First-principles data

| crystal | case | method | remark | result |
|---|---|---|---|---|
| amorphous SiO2 surface with 1.4 free OH/nm² | etch step (*O)2SiF2 + HF(g) + H2O(g) → (*O)SiF3 + *OH + H2O(g) (HF breaking the Si-O back bond, with H2O as the proton's relay; once the site has reacted with 1 HF), attack on the 1.60 Å bond of the Si with pre-reaction bonds to F (1.58, 1.58 Å) and O (1.59, 1.60 Å), in a cell of 1.45 nm² | HSE06-D3(BJ)//r2SCAN+rVV10 | not checked against measurements; one patch of a glass that a learned potential made; one site of one small amorphous model; the surface is metastable, as it has a lower form | co-adsorption energy of both molecules before reaction (negative if bound) -1.13 eV; reaction energy (from the separated reactants to the separated products) -0.33 eV; reaction energy (from the separated reactants to the separated products, at the best site found) -0.55 eV; reaction energy (from the separated reactants to the adsorbed products, before desorption) -1.44 eV |
| bilayer of GaSe-type In2SeTe (Se-In-In-Te from the bottom) midway between AbbA BccB and AbbA CaaC stacking | site letters run upward through the stack, cations lowercase and anions uppercase | rev-vdW-DF2 | not checked against measurements; sensitive to the choice of valence shells | energy relative to AbbA BccB stacking 25.46 meV per unit cell; interlayer spacing between the facing atomic planes 3.262 Å |
| a free-standing (101) film of 6 cation layers cut from anatase (I41/amd) TiO2 | 2×1 cell, bare, doped with 2 Lu for Ti and 1 O vacancy per 39 Å² cell, dopants in the second cation layer | one-shot HSE06 on r2SCAN+rVV10 orbitals and geometries | not checked against measurements; the k-mesh can miss a band edge; 4f levels left out | ionisation energy (face near the dopants) 8.04 eV; ionisation energy (far face) 8.38 eV |
| gaseous GaF3 | name: gallium trifluoride | G0W0@ωB97X-D3(BJ)//ωB97X-D3(BJ) | - | binding energy of occupied level 1 (counted from the highest, with levels of like energy grouped) 15.3 eV |
| Au at the Σ3 (112)[1-10] symmetric tilt grain boundary in fcc Cu | one solute atom per 0.63 nm² | RPBE | the same calculation in r2SCAN missed its lab check | segregation energy from a substitutional site in bulk Cu (negative if bound) (most stable site) -0.18 eV |
| La at the Σ7 (321)[-111] symmetric tilt grain boundary in bcc Mo | one solute atom per 0.93 nm² | GGA-PBEsol | the same calculation in r2SCAN missed its lab check | segregation energy from a substitutional site in bulk Mo (negative if bound) (most stable site) -2.24 eV |
| MgO(100) after 2.8 per nm² O-to-2 F replacements on the bare surface | recoil ejection of MgF from the surface, kick along the outward normal to the group MgF as a whole with ligands that it shared with its neighbours, which has 3 Mg-F and 1 F-Mg bonds to the surface and whose Mg is outermost, 1.41 nm² cell at 0 K, one trajectory after a recoil of 15.66 eV | r2SCAN molecular dynamics | - | gain in potential energy (at 6.51 fs) 0.88 eV; gain in potential energy (at 13.23 fs) 2.65 eV; gain in potential energy (at 20.01 fs) 4.31 eV; gain in potential energy (at 26.69 fs) 5.41 eV; gain in potential energy (at 35.38 fs) 6.25 eV; gain in potential energy (at 44.93 fs) 6.73 eV |
| 4H-SiC(000-1)–H (one H per topmost C) after I substitution at 3.1 sites per nm² | cell area 0.98 nm² | RPBE//r2SCAN+rVV10 | on the hexagonally stacked one of this polytype's two terraces; r2SCAN+rVV10 missed its lab check on level shifts | shift of the vacuum level from the unmodified surface (against the potential deep in the slab) 1.02 eV |